First-principles data

OH adsorbed on (CH₃)₃CN-precovered Mo(321) with 3.0 (CH₃)₃CN per nm², simulation cell of 1.67 nm² in the surface plane | rev-vdW-DF2 (remark: this method missed its lab check on clean surfaces; the layer has a lower arrangement that the search missed; the search may have missed a lower arrangement of the layer; the clean surface's cell may differ in width) | change in adsorption energy from the clean surface (positive if weaker) 0.16 eV